compound & space group & functional & net magnetization [μB per atom] \\
\hline
ordered BiI$_{0.5}$Br$_{0.5}$ & C2/m, No. 12 & r2SCAN+rVV10 & 0.00 \\
Ti$_{2}$WS$_{8}$ & Pm, No. 6 & r2SCAN+rVV10 & 0.00 \\